Computed values

| Formula | Space group | Theory | ⟨d⟩ from the Nb site to its 8 NNs [Å] |
|---|---|---|---|
| NbW5 | C2/m | r²SCAN | 2.776 |
| monoclinic Mo2W6Nb3 | C2/m | r²SCAN | 2.771 |
| monoclinic Mo8Nb2Ta | C2/m | r²SCAN | 2.779 |
| monoclinic Nb10W | C2/m | r²SCAN | 2.854 |